{"formula": "monoclinic Ta2WCN2", "sg": "Pm", "xc": "PBEsol", "remark": "without LO-TO splitting", "top optical phonon [cm⁻¹]": 764}